{"formula": "rhombohedral lanthanum aluminate", "case": "Nb dopant on an Al site", "xc": "r2SCAN", "nearest-neighbor Nb-O distance (charge state +2) [Å]": 1.95, "off-center distance of the Nb dopant, charge state +2 [Å]": 0.00, "nearest-neighbor Nb-O distance (charge state +1) [Å]": 2.00, "off-center distance of the Nb dopant, charge state +1 [Å]": 0.00, "nearest-neighbor Nb-O distance (charge state 0) [Å]": 2.02, "off-center distance of the Nb dopant, charge state 0 [Å]": 0.00}